Computed values

Formula, Symmetry, Case, Functional, Mean distance to the nearest neighbour [Å], Distance between the film's outermost nuclei [Å], Shortest distance between two atoms [Å]
ordered MgS₀.₅Se₀.₅(112̄0) surface, R3̄m, 7.5 Å film, PBEsol, 2.483, 6.104, 2.439